compound	symmetry	case	theory	remark	result
dissociative ionization of gaseous ZrH<sub>2</sub>F into ZrHF + H⁺ + 2 e⁻ by electron impact	-	-	CCSD(T)//ωB97X-D3(BJ)	not checked against measurements	thermochemical threshold at 0 K 16.80 eV
CaCo2Si2	I4/mmm	r2SCAN structure	r2SCAN	-	average Fermi velocity 5.65 ×10⁵ m/s
L12 LiAl<sub>3</sub>	-	-	PBEsol	not checked against measurements	squared free-carrier (Drude) plasma energy 75.9 eV²
surface reaction CH<sub>3</sub>CCC(CH<sub>3</sub>)O_ads → CH<sub>3</sub>CCCCH<sub>3</sub>_ads + O_ads on RhAl(110), Al/Rh termination	-	-	harmonic transition-state theory on RPBE//rev-vdW-DF2	-	log10 k<sub>fwd</sub> (s⁻¹) at 200 °C -0.4; log10 k<sub>fwd</sub> (s⁻¹) at 300 °C 1.9; log10 k<sub>fwd</sub> (s⁻¹) at 400 °C 3.5; log10 of the reverse rate constant in s⁻¹ at 300 °C, per site at unit coverages 5.1; log10 of the probability of reaction per surface impingement from the gas at 300 °C -5.5